DFT results

Calculations on Nb3Mo2C in C2/m with DFT (r2SCAN) yield a formation energy of -0.3 eV/atom.
Calculations on Sc2Fe3Co in R-3m with DFT (r2SCAN) yield a formation energy of -0.2 eV/atom.
With DFT (r2SCAN), we obtain for vanadium carbide (V6C5) in P-1 (no spin) a formation energy of -0.6 eV/atom.
Calculations on the Co-Zn compound CoZn in P4/mmm with DFT (r2SCAN) yield a formation energy of 0.0 eV/atom.
Calculations on PtO(SO4) in P-1 with r²SCAN+rVV10 yield a formation energy of -0.9 eV/atom.
Calculations on SrGePN3 in Ama2 with DFT (r2SCAN) yield a formation energy of -0.7 eV/atom.
With DFT (r2SCAN), we obtain for NbO2 in Pbca a formation energy of -2.7 eV/atom. As measured, NbO2 (I41/a) has a formation enthalpy of -790 kJ/mol.
With r²SCAN+rVV10, we obtain for the Y-Zn-Ga-Bi compound YZn3GaBi4 in P1 a formation energy of -0.2 eV/atom.
Calculations on scandium aluminum nitride (ScAl2N3) in P63/mmc with DFT (r2SCAN) yield a formation energy of -1.5 eV/atom.
With r²SCAN+rVV10, we obtain for HfO(CO3) in P-1 a formation energy of -2.4 eV/atom.
Calculations on bismuth chromium molybdenum oxide (Bi2CrMoO6) in R3 with DFT (r2SCAN) yield a formation energy of -1.6 eV/atom.
With DFT (r2SCAN), we obtain for barium tantalum oxide (Ba2TaO5) in P-1 a formation energy of -3.0 eV/atom.
With DFT (r2SCAN), we obtain for Sr10Mg5WMo4O30 in P-1 a formation energy of -2.9 eV/atom.
With DFT (r2SCAN), we obtain for yttrium scandium silicide (Y3ScSi3) in Pnma a formation energy of -0.8 eV/atom.
Calculations on In2VAsSe6 in Pc with r²SCAN+rVV10 yield a formation energy of -0.6 eV/atom.
With r²SCAN+rVV10, we obtain for the Na-In-Bi compound Na2InBi in Fm-3m a formation energy of -0.3 eV/atom.
Calculations on the Li-Fe-Pt compound LiFe2Pt in F-43m with DFT (r2SCAN) yield a formation energy of -0.2 eV/atom.
With r²SCAN+U, we obtain for nickel gallium oxide (NiGaO3) in Pna21 a formation energy of -1.5 eV/atom.
With DFT (r2SCAN), we obtain for calcium aluminum hafnium oxide (CaAl2HfO6) in P4/mmm a formation energy of -3.2 eV/atom.
With DFT (r2SCAN), we obtain for neodymium scandium germanide (Nd2ScGe2) in P4/mbm a formation energy of -0.9 eV/atom.
With r²SCAN+rVV10, we obtain for Hf2PNS in P-3m1 a formation energy of -1.7 eV/atom.
With DFT (r2SCAN), we obtain for the Sc-Fe-Ni-Be compound Sc4Fe2NiBe in R-3m a formation energy of -0.1 eV/atom.
Calculations on potassium manganese vanadium oxide (K2MnV2O7) in P-421m with r²SCAN+U yield a formation energy of -2.4 eV/atom.
Calculations on Th3P2N2 in R-3m with DFT (r2SCAN) yield a formation energy of -1.8 eV/atom.
Calculations on LaAgMgSe3 in P-1 with r²SCAN+rVV10 yield a formation energy of -1.5 eV/atom.
Calculations on YSe2F in P21/m with r²SCAN+rVV10 yield a formation energy of -2.3 eV/atom.
With r²SCAN+rVV10, we obtain for Al3Si4Sb3 in P21 a formation energy of -0.1 eV/atom.
With DFT (r2SCAN), we obtain for zinc hafnium oxide (Zn3HfO5) in Pc a formation energy of -2.3 eV/atom.
Calculations on lanthanum tantalum copper silicide (LaTaCuSi) in Cmmm with DFT (r2SCAN) yield a formation energy of -0.4 eV/atom.
Calculations on Mn2SnSiO6 in Cmmm with r²SCAN+U+rVV10 yield a formation energy of -2.0 eV/atom.
Calculations on strontium zirconium selenide (Sr2ZrSe4) in Pbam with r²SCAN+rVV10 yield a formation energy of -2.0 eV/atom.
Calculations on nickel germanide (Ni9Ge) in Amm2 with DFT (r2SCAN) yield a formation energy of 0.0 eV/atom.